Simulation summary

Q: What does DFT-r2SCAN give for niobium(IV) carbide (space group #194)?
A: The Nb d-band centre (occupied states only) is -3.85 eV.